First-principles data

GGA-PBEsol gives a neutral Al vacancy (next to 11 Al and 1 Ge) in Al8Ge (I4/mmm) (27-atom cell) (remark: doubtful) a D(E) averaged from about 0.4 eV below to about 0.4 eV above E_F of 0.422 states/eV per atom.
r2SCAN+rVV10 predicts that Cl substituting for Br (next to 6 K) in CsK2Br3 (P-3m1) (1 in 12) has a computed widest band gap in the vicinity of the Fermi level of 4.896 eV and a computed energy separation between the highest filled and lowest empty states of 4.896 eV.
r2SCAN+rVV10 gives hexagonal Ti2VC (11-20) (P63/mmc) (7.3 Å film) an E_surf of 2.43 J m⁻².
r²SCAN gives stannite CZGeSe a unit-cell parameter a of 5.582 angstrom and a unit-cell parameter c of 11.18 angstrom. In experiments on it, a = 5.606 Å (reported as stannite, Cu/Zn disorder likely, X-ray diffraction).
r2SCAN+D3(BJ) gives a neutral hydrogen interstitial (H_{i}) in trigonal Pt4SSe7 (P3m1) (36-atom cell) a D(E) averaged from about 0.4 eV below to about 0.4 eV above E_F of 0.176 states/eV per atom.
r²SCAN gives rhombohedral PdGaO2 (11-20) (R-3m) (8.8 Å film) a mean nearest-neighbour (NN) spacing of 1.935 angstrom, a film thickness (nucleus to nucleus) of 7.416 angstrom and a shortest interatomic distance of 1.829 angstrom.
GGA-PBEsol gives the (11-20) surface of PbSn2Se2Te (P3m1) (8.6 Å film) a computed minimum direct band gap of 0.818 eV.
GGA-PBEsol predicts that GeTe3 (P4/mmm) has a D(E) averaged from about 0.4 eV below to about 0.4 eV above E_F of 0.414 states/eV per atom.
r2SCAN+D4 predicts that a cadmium atom occupying a zinc lattice site (Cd_{Zn}) (site 2 of 3) in orthorhombic BaZn5 (Cmcm) (1 in 20) has a D(E) averaged from about 0.4 eV below to about 0.4 eV above E_F of 0.378 states/eV per atom.
r2SCAN+rVV10 predicts that tetragonal InGaWO6 (100) (P-421m) (4.7 Å film) has an ionisation energy of 7.74 eV.
r²SCAN gives a barium atom occupying a calcium lattice site (Ba_{Ca}) in orthorhombic Ca2Ni4InSb3 (C222) (1 in 6) a D(E) averaged from about 0.4 eV below to about 0.4 eV above E_F of 0.543 states/eV per atom.
r²SCAN gives In2PSb (P-3m1) a D(E) averaged from about 0.4 eV below to about 0.4 eV above E_F of 0.402 states/eV per atom.
r²SCAN gives Zr substituting for Nb in 2H-NbSe2 (P63/mmc) (1 in 8) (remark: doubtful: the cells may differ in a second way, such as a distortion that only some of them made, so their differences needn't come from the stated change) a D(E) averaged from about 0.4 eV below to about 0.4 eV above E_F of 0.601 states/eV per atom.
vdW-DF-cx gives B1 lutetium monosulfide a D(E) averaged from about 0.4 eV below to about 0.4 eV above E_F of 0.378 states/eV per atom, a Hill shear modulus of 48.40 GPa, a VRH Young's modulus of 126.8 GPa, an elastic modulus C11 of 294.4 GPa, an elastic modulus C12 of 19.86 GPa and an elastic modulus C44 of 19.75 GPa.
r2SCAN+D3(BJ)-ATM+SOC predicts that tetragonal Zr2GaSb3 (P-4m2) has a D(E) averaged from about 0.4 eV below to about 0.4 eV above E_F of 0.342 states/eV per atom.
r²SCAN gives a palladium atom occupying a platinum lattice site (Pd_{Pt}) (site 2 of 2) in orthorhombic Pt2Al (Pnma) (12.5% Pd) a unit-cell parameter a of 5.410 angstrom, a b of 4.076 angstrom, a unit-cell parameter c of 7.920 angstrom, an average distance from the impurity site to the 13 nearest atoms of 2.795 angstrom and a ΔV/V (per-atom volumes) of -0.261 %.
r²SCAN gives Ba substituting for Cs (site 1 of 2) in Cs3RhF6 (R-3) (1 in 9) an energy of substitution of -1.53 eV.
HSE gives tetragonal Zr2Ta2Rh (110) (I4/mmm) (9.4 Å film) a computed bandgap energy of 0.00 eV.
HSE03 predicts that filled β-Mn-type Mo3Pd2N (001) (6.8 Å film) has a D(E) averaged from about 0.2 eV below to about 0.2 eV above E_F of 0.570 states/eV per atom.
AM05 predicts that orthorhombic Pd7SnP2 (110) (Fmmm) (4.0 Å film) has an E_vac − E_F of 4.49 eV.
MACE-MPA-0 (machine-learned potential) predicts that rhombohedral scandium sesquitelluride (Sc2Te3) (R-3) (remark: without LO-TO splitting) has an ω_max(Γ) of 253 1/cm.
GGA-PBEsol predicts that a bismuth atom occupying a silicon lattice site (Bi_{Si}) (site 2 of 2) in tetragonal CaZrIr4Si4 (P4/mmm) (1 in 16) has an energy of substitution of 3.07 eV.
HSEsol gives hexagonal Zn4Al3 (0001) (P63/m) (9.2 Å film) an E_vac − E_F of 3.92 eV.
r²SCAN predicts that orthorhombic Cu2SnS2Se (Cmc21) has a unit-cell parameter a of 11.64 angstrom, a b of 6.728 angstrom, a unit-cell parameter c of 6.450 angstrom, a theoretical density of 5.115 g/cm^3, a mean nearest-neighbour (NN) spacing of 2.341 angstrom and a shortest interatomic distance of 2.287 angstrom.